{"compound": "LuGaO3", "space_group": "P63cm", "method": "r2SCAN", "second-order elastic constant C11 [GPa]": 259, "second-order elastic constant C12 [GPa]": 122, "second-order elastic constant C13 [GPa]": 147, "second-order elastic constant C33 [GPa]": 341, "second-order elastic constant C44 [GPa]": 115}